DFT results

Task: estimate the r2SCAN result for La2PdPt [Amm2, #38].
Answer: plasma frequency 4.84 eV, rms Fermi velocity 5.64 ×10⁵ m/s, resistivity times mean free path 12.2 ×10⁻¹⁶ Ω m², lowest plasma frequency 4.07 eV, highest plasma frequency 5.47 eV and resistivity times mean free path along best axis 9.50 ×10⁻¹⁶ Ω m²

Task: estimate the r2SCAN result for La3ZnSn [C2/m, #12].
Answer: plasma frequency 2.15 eV, rms Fermi velocity 2.76 ×10⁵ m/s, resistivity times mean free path 31.0 ×10⁻¹⁶ Ω m², lowest plasma frequency 1.87 eV, highest plasma frequency 2.42 eV and resistivity times mean free path along best axis 24.6 ×10⁻¹⁶ Ω m²

Q: What does r2SCAN give for Ca2RhZn3 [P6_3/mmc, #194]?
A: The plasma frequency is 4.15 eV, the rms Fermi velocity is 4.76 ×10⁵ m/s, the resistivity times mean free path is 14.6 ×10⁻¹⁶ Ω m², the lowest plasma frequency is 3.76 eV, the highest plasma frequency is 4.32 eV and the resistivity times mean free path along best axis is 13.7 ×10⁻¹⁶ Ω m².

Task: estimate the r2SCAN result for Sr2Pd3PtGe4 [P-4m2, #115].
Answer: plasma frequency 4.95 eV, rms Fermi velocity 6.49 ×10⁵ m/s, resistivity times mean free path 13.3 ×10⁻¹⁶ Ω m², lowest plasma frequency 2.85 eV, highest plasma frequency 5.72 eV and resistivity times mean free path along best axis 9.74 ×10⁻¹⁶ Ω m²

Q: What does r2SCAN give for Ca2Pt4AuGe3 [P-4m2]?
A: The plasma frequency is 4.49 eV, the rms Fermi velocity is 5.44 ×10⁵ m/s, the resistivity times mean free path is 13.9 ×10⁻¹⁶ Ω m², the lowest plasma frequency is 3.48 eV, the highest plasma frequency is 4.91 eV and the resistivity times mean free path along best axis is 11.0 ×10⁻¹⁶ Ω m².

Q: What does r2SCAN give for Sc2W4Si5 [Ibam, #72]?
A: The plasma frequency is 2.46 eV, the rms Fermi velocity is 2.89 ×10⁵ m/s, the resistivity times mean free path is 25.8 ×10⁻¹⁶ Ω m², the lowest plasma frequency is 1.92 eV, the highest plasma frequency is 3.07 eV and the resistivity times mean free path along best axis is 17.8 ×10⁻¹⁶ Ω m².

Q: What does r2SCAN give for Sc2WC2 [C2/c, #15]?
A: The plasma frequency is 3.02 eV, the rms Fermi velocity is 3.54 ×10⁵ m/s, the resistivity times mean free path is 20.2 ×10⁻¹⁶ Ω m², the lowest plasma frequency is 2.77 eV, the highest plasma frequency is 3.35 eV and the resistivity times mean free path along best axis is 16.4 ×10⁻¹⁶ Ω m².

Q: What does r2SCAN give for BaPd2SnSb [P4/nmm]?
A: The plasma frequency is 4.56 eV, the rms Fermi velocity is 6.20 ×10⁵ m/s, the resistivity times mean free path is 15.3 ×10⁻¹⁶ Ω m², the lowest plasma frequency is 3.32 eV, the highest plasma frequency is 5.07 eV and the resistivity times mean free path along best axis is 12.6 ×10⁻¹⁶ Ω m².

Q: What does r2SCAN give for La4In2O [I4/mmm, #139]?
A: The plasma frequency is 1.60 eV, the rms Fermi velocity is 2.87 ×10⁵ m/s, the resistivity times mean free path is 59.5 ×10⁻¹⁶ Ω m², the lowest plasma frequency is 1.51 eV, the highest plasma frequency is 1.76 eV and the resistivity times mean free path along best axis is 50.1 ×10⁻¹⁶ Ω m².

Q: What does r2SCAN give for Y3Pt2Zn3 [P-62m, #189]?
A: The plasma frequency is 3.73 eV, the rms Fermi velocity is 4.32 ×10⁵ m/s, the resistivity times mean free path is 17.4 ×10⁻¹⁶ Ω m², the lowest plasma frequency is 3.06 eV, the highest plasma frequency is 4.80 eV and the resistivity times mean free path along best axis is 10.0 ×10⁻¹⁶ Ω m².

Task: estimate the r2SCAN result for HfNbRu2 [P4/mmm, #123].
Answer: plasma frequency 5.09 eV, rms Fermi velocity 4.40 ×10⁵ m/s, resistivity times mean free path 9.54 ×10⁻¹⁶ Ω m², lowest plasma frequency 4.90 eV, highest plasma frequency 5.46 eV and resistivity times mean free path along best axis 8.62 ×10⁻¹⁶ Ω m²

Q: What does r2SCAN give for Ba3Rh4Si16 [I4/mmm]?
A: The plasma frequency is 3.45 eV, the rms Fermi velocity is 4.41 ×10⁵ m/s, the resistivity times mean free path is 19.9 ×10⁻¹⁶ Ω m², the lowest plasma frequency is 2.48 eV, the highest plasma frequency is 3.84 eV and the resistivity times mean free path along best axis is 16.5 ×10⁻¹⁶ Ω m².

Task: estimate the r2SCAN result for Ag7Au3Sb [P3m1, #156].
Answer: plasma frequency 4.94 eV, rms Fermi velocity 8.19 ×10⁵ m/s, resistivity times mean free path 17.3 ×10⁻¹⁶ Ω m², lowest plasma frequency 4.55 eV, highest plasma frequency 5.65 eV and resistivity times mean free path along best axis 13.5 ×10⁻¹⁶ Ω m²

Task: estimate the r2SCAN result for Zn11GaSn [C2/m].
Answer: plasma frequency 6.83 eV, rms Fermi velocity 9.88 ×10⁵ m/s, resistivity times mean free path 11.3 ×10⁻¹⁶ Ω m², lowest plasma frequency 6.30 eV, highest plasma frequency 7.49 eV and resistivity times mean free path along best axis 10.1 ×10⁻¹⁶ Ω m²

Q: What does r2SCAN give for Ca2MgPd4Si3 [P-4m2, #115]?
A: The plasma frequency is 4.74 eV, the rms Fermi velocity is 5.59 ×10⁵ m/s, the resistivity times mean free path is 12.8 ×10⁻¹⁶ Ω m², the lowest plasma frequency is 3.99 eV, the highest plasma frequency is 5.08 eV and the resistivity times mean free path along best axis is 10.8 ×10⁻¹⁶ Ω m².

Q: What does r2SCAN+rVV10 give for Th2RuSe [R-3m, #166]?
A: The plasma frequency is 2.69 eV, the rms Fermi velocity is 5.35 ×10⁵ m/s, the resistivity times mean free path is 38.2 ×10⁻¹⁶ Ω m², the lowest plasma frequency is 1.24 eV, the highest plasma frequency is 3.17 eV and the resistivity times mean free path along best axis is 27.9 ×10⁻¹⁶ Ω m².

Q: What does r2SCAN give for BaZnGa [P-6m2, #187]?
A: The plasma frequency is 4.29 eV, the rms Fermi velocity is 5.34 ×10⁵ m/s, the resistivity times mean free path is 16.3 ×10⁻¹⁶ Ω m², the lowest plasma frequency is 1.98 eV, the highest plasma frequency is 5.07 eV and the resistivity times mean free path along best axis is 12.3 ×10⁻¹⁶ Ω m².

Q: What does r2SCAN give for La2RhIr4Ge3 [P-4m2, #115]?
A: The plasma frequency is 2.43 eV, the rms Fermi velocity is 3.01 ×10⁵ m/s, the resistivity times mean free path is 29.3 ×10⁻¹⁶ Ω m², the lowest plasma frequency is 1.67 eV, the highest plasma frequency is 2.73 eV and the resistivity times mean free path along best axis is 24.4 ×10⁻¹⁶ Ω m².

Task: estimate the r2SCAN+rVV10 result for K3Cr3TaSe8 [R-3m, #166].
Answer: plasma frequency 1.75 eV, rms Fermi velocity 4.24 ×10⁵ m/s, resistivity times mean free path 68.9 ×10⁻¹⁶ Ω m², lowest plasma frequency 0.13 eV, highest plasma frequency 2.14 eV and resistivity times mean free path along best axis 46.0 ×10⁻¹⁶ Ω m²

Q: What does r2SCAN give for Ir4InB4 [P4_2/n, #86]?
A: The plasma frequency is 2.38 eV, the rms Fermi velocity is 3.92 ×10⁵ m/s, the resistivity times mean free path is 35.7 ×10⁻¹⁶ Ω m², the lowest plasma frequency is 1.95 eV, the highest plasma frequency is 3.05 eV and the resistivity times mean free path along best axis is 23.0 ×10⁻¹⁶ Ω m².

Task: estimate the r2SCAN+rVV10 result for Nb2SeS3 [P3m1, #156].
Answer: plasma frequency 1.71 eV, rms Fermi velocity 2.14 ×10⁵ m/s, resistivity times mean free path 45.0 ×10⁻¹⁶ Ω m², lowest plasma frequency 1.23 eV, highest plasma frequency 1.91 eV and resistivity times mean free path along best axis 38.1 ×10⁻¹⁶ Ω m²

Task: estimate the r2SCAN result for Ni2CoSi [P4/mmm].
Answer: plasma frequency 1.46 eV, rms Fermi velocity 1.67 ×10⁵ m/s, resistivity times mean free path 46.8 ×10⁻¹⁶ Ω m², lowest plasma frequency 0.68 eV, highest plasma frequency 1.72 eV and resistivity times mean free path along best axis 33.6 ×10⁻¹⁶ Ω m²

Task: estimate the r2SCAN result for NiRu3P8 [P2/m].
Answer: plasma frequency 2.49 eV, rms Fermi velocity 3.24 ×10⁵ m/s, resistivity times mean free path 31.0 ×10⁻¹⁶ Ω m², lowest plasma frequency 1.44 eV, highest plasma frequency 3.24 eV and resistivity times mean free path along best axis 23.2 ×10⁻¹⁶ Ω m²

Task: estimate the r2SCAN result for Sc2CoInC [P4/mmm, #123].
Answer: plasma frequency 2.89 eV, rms Fermi velocity 3.24 ×10⁵ m/s, resistivity times mean free path 20.5 ×10⁻¹⁶ Ω m², lowest plasma frequency 2.69 eV, highest plasma frequency 3.26 eV and resistivity times mean free path along best axis 14.9 ×10⁻¹⁶ Ω m²